Compound  Symmetry  Theory  Volume [Å³/atom]
CrFe  Pmma, No. 51  PET-OMat-S (machine-learned potential)  11.0
NbBAsO  P4/nmm, No. 129  DFT (PBEsol)  12.4